When β-Bi2Ti4O11 is calculated with HSE06, the electronic dielectric constant is 5.55, the wavenumber of the lowest optical phonon at the Γ point is -63 cm^-1 and the highest zone-centre vibrational frequency including the LO shift is 991 cm^-1. We ran r2SCAN on X2-Sc2SiO5 [C2/c] and found that its electronic dielectric constant is 3.62, its wavenumber of the lowest optical phonon at the Γ point is 116 cm^-1 and its highest zone-centre vibrational frequency including the LO shift is 1051 cm^-1. When thortveitite-type Sc2Ge2O7 is calculated with r2SCAN, the electronic dielectric constant is 3.58, the wavenumber of the lowest optical phonon at the Γ point is 32 cm^-1 and the highest zone-centre vibrational frequency including the LO shift is 1077 cm^-1. We ran r2SCAN on ZnIn2GeO6 [R3] and found that its electronic dielectric constant is 4.31, its wavenumber of the lowest optical phonon at the Γ point is 110 cm^-1 and its highest zone-centre vibrational frequency including the LO shift is 669 cm^-1. We ran r2SCAN on alpha′-Ga2S3 [Cc] and found that its electronic dielectric constant is 5.57, its wavenumber of the lowest optical phonon at the Γ point is 74 cm^-1 and its highest zone-centre vibrational frequency including the LO shift is 428 cm^-1. In experiments on Ga2S3 (γ, F-43m), the electronic permittivity is 5.8 (298 K, infrared reflectivity). We ran r2SCAN on γ-Ca2GeO4 and found that its electronic dielectric constant is 3.00, its wavenumber of the lowest optical phonon at the Γ point is 69 cm^-1 and its highest zone-centre vibrational frequency including the LO shift is 810 cm^-1. We ran r2SCAN on AgBiO2 [P21/m] and found that its electronic dielectric constant is 5.85. We ran r2SCAN on BiAuO2 [P21/m] and found that its electronic dielectric constant is 6.70, its wavenumber of the lowest optical phonon at the Γ point is 57 cm^-1 and its highest zone-centre vibrational frequency including the LO shift is 648 cm^-1. We ran r2SCAN on orthorhombic Bi2SiO5 [Cmc21] and found that its electronic dielectric constant is 4.56, its wavenumber of the lowest optical phonon at the Γ point is 54 cm^-1 and its highest zone-centre vibrational frequency including the LO shift is 1076 cm^-1. We ran r2SCAN on fresnoite (Ba2TiSi2O8) and found that its electronic dielectric constant is 3.16, its wavenumber of the lowest optical phonon at the Γ point is 44 cm^-1 and its highest zone-centre vibrational frequency including the LO shift is 1093 cm^-1. We ran HSE06 on wolframite-type ScTaO4 and found that its electronic dielectric constant is 4.32, its wavenumber of the lowest optical phonon at the Γ point is 118 cm^-1 and its highest zone-centre vibrational frequency including the LO shift is 846 cm^-1. We ran r2SCAN on Ca2Ge7O16 [P-4b2] and found that its electronic dielectric constant is 3.30, its wavenumber of the lowest optical phonon at the Γ point is 43 cm^-1 and its highest zone-centre vibrational frequency including the LO shift is 882 cm^-1. When Sn3O4 [P21/c] is calculated with r2SCAN, the electronic dielectric constant is 5.61. When alpha-SrTa2O6 is calculated with HSE06, the electronic dielectric constant is 4.18, the wavenumber of the lowest optical phonon at the Γ point is 42 cm^-1 and the highest zone-centre vibrational frequency including the LO shift is 926 cm^-1. When rhombohedral BiAlO3 [R3c] is calculated with r2SCAN, the electronic dielectric constant is 5.43, the wavenumber of the lowest optical phonon at the Γ point is 76 cm^-1 and the highest zone-centre vibrational frequency including the LO shift is 743 cm^-1. When BaZn2Si2O7 [Cmcm] is calculated with r2SCAN, the electronic dielectric constant is 2.88, the wavenumber of the lowest optical phonon at the Γ point is 62 cm^-1 and the highest zone-centre vibrational frequency including the LO shift is 1063 cm^-1. When RbYO2 [R-3m] is calculated with r2SCAN, the electronic dielectric constant is 3.44, the wavenumber of the lowest optical phonon at the Γ point is 76 cm^-1 and the highest zone-centre vibrational frequency including the LO shift is 521 cm^-1. We ran HSE06, on the structure from r2SCAN on pyrochlore Y2Mn2O7 and found that its electronic dielectric constant is 6.10. We ran r2SCAN+U on CaWO4 [P2/c] and found that its electronic dielectric constant is 3.87, its wavenumber of the lowest optical phonon at the Γ point is 83 cm^-1 and its highest zone-centre vibrational frequency including the LO shift is 925 cm^-1. When CaWO4 (scheelite, I41/a) is measured, the electronic permittivity is 3.75 (along c). When Ca2Ga2GeO7 [P21] is calculated with r2SCAN, the electronic dielectric constant is 3.15, the wavenumber of the lowest optical phonon at the Γ point is 28 cm^-1 and the highest zone-centre vibrational frequency including the LO shift is 849 cm^-1. When BaBe2Si2O7 [Pmn21] is calculated with r2SCAN, the electronic dielectric constant is 2.90, the wavenumber of the lowest optical phonon at the Γ point is 73 cm^-1 and the highest zone-centre vibrational frequency including the LO shift is 1096 cm^-1. We ran r2SCAN on zircon-type ScVO4 [I41/amd] and found that its electronic dielectric constant is 4.67, its wavenumber of the lowest optical phonon at the Γ point is 104 cm^-1 and its highest zone-centre vibrational frequency including the LO shift is 975 cm^-1. When Zr3GeO8 [I-42m] is calculated with r2SCAN, the electronic dielectric constant is 4.78, the wavenumber of the lowest optical phonon at the Γ point is 134 cm^-1 and the highest zone-centre vibrational frequency including the LO shift is 798 cm^-1. When Sc2Sn3O9 [P63/mcm] is calculated with r2SCAN, the electronic dielectric constant is 4.18, the wavenumber of the lowest optical phonon at the Γ point is 68 cm^-1 and the highest zone-centre vibrational frequency including the LO shift is 762 cm^-1. We ran HSEsol on Cd2Zn2TeSe3 [C2] and found that its electronic dielectric constant is 6.54, its wavenumber of the lowest optical phonon at the Γ point is 51 cm^-1 and its highest zone-centre vibrational frequency including the LO shift is 236 cm^-1. When ScGa(BO3)2 [R-3] is calculated with r2SCAN, the electronic dielectric constant is 3.57, the wavenumber of the lowest optical phonon at the Γ point is 211 cm^-1 and the highest zone-centre vibrational frequency including the LO shift is 1402 cm^-1. When Tb(SeO3)Cl [Pnma] is calculated with HSE06, the electronic dielectric constant is 2.99, the wavenumber of the lowest optical phonon at the Γ point is 41 cm^-1 and the highest zone-centre vibrational frequency including the LO shift is 936 cm^-1. We ran r2SCAN on α-MoO3 [Pnma] and found that its electronic dielectric constant is 4.96. In experiments on it, the electronic permittivity is 5 (300 K, average over directions). When ilmenite-type ZnTiO3 is calculated with r2SCAN, the electronic dielectric constant is 5.31, the wavenumber of the lowest optical phonon at the Γ point is 138 cm^-1 and the highest zone-centre vibrational frequency including the LO shift is 767 cm^-1. When MgCdTe2 [P-4m2] is calculated with r2SCAN, the electronic dielectric constant is 6.05. When LaAgO2 [R-3m] is calculated with B3LYP, the electronic dielectric constant is 3.96, the wavenumber of the lowest optical phonon at the Γ point is 84 cm^-1 and the highest zone-centre vibrational frequency including the LO shift is 598 cm^-1. When Sr2La2O5 [Cmcm] is calculated with r2SCAN, the electronic dielectric constant is 3.86, the wavenumber of the lowest optical phonon at the Γ point is -6 cm^-1 and the highest zone-centre vibrational frequency including the LO shift is 514 cm^-1.